monoclinic SnTaNbO6 [Cm], (010)-oriented surface, 5.8 Å thick layer; HSEsol; calculated electronic band gap 3.91 eV
hexagonal ordered BaZnGe0.5Sn0.5 [P-6m2]; HSE12s; average DOS within approximately ±0.4 eV of the Fermi level 0.225 states/eV per atom
12H polytype of CdI2 [P-3m1], two-dimensional (2D) nanosheet, 1L; HSE06+D3; cleavage energy 0.13 J/m^2
AlB2-type HfB2, copper on the hafnium site, on 1 of 8 sublattice sites; DFT-PBEsol; substitution energy E_sub 5.20 eV
tetragonal Fe4Co5 [I4/mmm]; DFT-r2SCAN; magnetization M 2.30 μB/atom
monoclinic In2S2Se [C2/c], (001)-oriented surface, 11.9 Å thick layer; DFT-HSE06; ⟨dNN⟩ 2.551 Å; slab thickness between the outermost nuclei 9.573 Å; separation of the closest pair of atoms 2.479 Å
Ag2SiTe3 [Imm2], (010) surface, 19.4 Å film; PET-OMat-S (machine-learned potential); surface formation energy 0.13 J/m^2
LuHCl, two-dimensional (2D) nanosheet; SG4; work function Φ 3.16 eV